{"formula": "cubic spinel cadmium indate", "case": "+2% biaxial strain in (110), no Poisson relaxation", "xc": "DFT-r2SCAN", "frequency of the lowest Γ-point optical mode (negative values denote imaginary frequencies) [1/cm]": 86.78, "relative permittivity ε_r (electronic contribution, averaged over directions)": 4.508, "mean long-wavelength refractive index": 2.123}
{"formula": "YLuBiO2", "sg": "I4mm", "xc": "rev-vdW-DF2", "density of states within about 0.2 eV of the Fermi energy [states/eV per atom]": 0.120}
{"formula": "CaAgAs", "sg": "F-43m", "xc": "DFT-r2SCAN", "frequency of the lowest Γ-point optical mode (negative values denote imaginary frequencies) [1/cm]": 121.9}
{"formula": "AlBP2", "sg": "R3m", "case": "under 6 GPa pressure", "xc": "DFT-r2SCAN", "average volume per atom [Å³ per atom]": 15.2}
{"formula": "aluminum niobate", "sg": "I-4m2", "case": "(001) plane strained biaxially by -1%", "xc": "M08-HX", "calculated minimum direct band gap [eV]": 6.307}
{"formula": "ordered Mg0.2Cd0.8S", "sg": "R3m", "xc": "DFT-r2SCAN", "formation energy [eV/atom]": -0.99}
{"formula": "Hf2TiN3", "sg": "I4/mmm", "xc": "PBEsol+DMFT", "maximum long-time d-shell magnetic moment in the paramagnetic phase [Bohr magnetons]": 0.164, "largest instantaneous d-shell moment m_inst [Bohr magnetons]": 1.469, "quasiparticle mass enhancement": 1.154}
{"formula": "ordered InP0.4As0.4Sb0.2", "sg": "I-4m2", "xc": "DFT-HSE06", "calculated energy band gap [eV]": 0.48}
{"formula": "LiBiF6", "sg": "P312", "xc": "GW (G0W0 from r²SCAN)", "calculated energy band gap [eV]": 6.66}
{"formula": "VWSe2Te2", "sg": "P3m1", "xc": "r²SCAN+rVV10", "magnetic moment [μB/atom]": 0.16}
{"formula": "Ta2Nb4C3N3", "sg": "P3m1", "xc": "DFT-PBEsol", "density of states within about 0.4 eV of the Fermi energy [states/eV per atom]": 0.385, "Voigt–Reuss–Hill shear modulus [GPa]": 170.4, "E_VRH [GPa]": 436.5, "c11 [GPa]": 598.5, "c12 [GPa]": 201.0, "c13 [GPa]": 185.0}
{"formula": "scandium aluminate", "sg": "Pmn21", "xc": "DFT-r2SCAN", "formation energy [eV/atom]": -3.29}
{"formula": "LiAlS2", "sg": "P63/mmc", "xc": "PET-OMat-S (machine-learned potential)", "frequency of the lowest Γ-point optical mode (negative values denote imaginary frequencies) [1/cm]": -201.6}
{"formula": "ZnGaAsS", "sg": "R3m", "xc": "PET-MAD-S 1.6 (machine-learned potential)", "average lattice thermal conductivity at 300 K [W/m-K]": 19.11, "basal-plane (⊥ c) lattice thermal conductivity at T = 300 K [W/m-K]": 18.94, "c-axis component of the lattice thermal conductivity tensor at 300 K [W/m-K]": 19.45, "mean phonon thermal conductivity κ_ph at 300 K, excluding phonon-isotope scattering [W/m-K]": 19.68}
{"formula": "Sc3NiIn2", "sg": "P4/mmm", "xc": "DFT-PBEsol", "c13 [GPa]": 69.66, "c33 [GPa]": 110.9, "c44 [GPa]": 57.68, "largest local magnetic moment (spin contribution) [Bohr magnetons]": 0.275, "ħω_p (directional average) [eV]": 4.079, "ħω_p,ab [eV]": 4.203}
{"formula": "MgHgZnSe3", "sg": "P3m1", "case": "(11-20) plane strained biaxially by -2%", "xc": "DFT-r2SCAN", "strain-induced change in total energy [meV atom⁻¹]": 5.521, "avg. in-plane stress (+ = tension) [GPa]": -1.683}